Simulation summary

We ran PBEsol on r²SCAN+rVV10 geometries on a wurtzite-phase AlN(0001) layer between two iridium (111) contacts held at the same potential (8 cation layers thick, fcc Ir strained to match the film, abrupt interfaces, single domain) (remark: not checked against measurements) and found that its out-of-plane electric field Ez inside the film (negative if antiparallel to P) is 1.1 MV/cm.